rhombohedral SnMg2GeO6 in No. 146
functional: MACE-MPA-0 (machine-learned potential)
volume per atom: 11 Å³/atom

trigonal Al6AsSb5 in No. 156
functional: SevenNet-0 (machine-learned potential)
remark: without LO-TO splitting
maximum zone-center phonon frequency (no LO-TO splitting): 306 cm-1